First-principles data

| Compound | Space group | System | Theory | Result |
|---|---|---|---|---|
| HfIrGe | P63mc | - | r2SCAN meta-GGA | volume 17.2 Å³ per atom |
| Rb2ZrBr6 | Fm-3m | (111) surface, 18.4 Å film | r2SCAN meta-GGA | calculated smallest direct gap 3.167 eV |